{"formula": "monoclinic zirconium oxide", "sg": "P2₁/c", "case": "Cl_O-N_O pair, q = 0, 3-fold and 4-fold coordinated O sites, host O–Zr bond lengths 2.05–2.16 Å and 2.15–2.27 Å, respectively", "xc": "r²SCAN", "net atomic charge from Bader analysis for one Zr atom 1.5 Å from the center of the defect [e]": 2.54, "net atomic charge from Bader analysis for one O atom 2.2 Å from the center of the defect [e]": -1.35, "mean Bader charge per atom for 2 Zr atoms lying 2.9 Å from the defect center [e]": 2.62, "net atomic charge from Bader analysis for one O atom 3.1 Å from the center of the defect [e]": -1.30, "net atomic charge from Bader analysis for one Zr atom 3.1 Å from the center of the defect [e]": 2.61, "net atomic charge from Bader analysis for one Zr atom 3.3 Å from the center of the defect [e]": 2.60}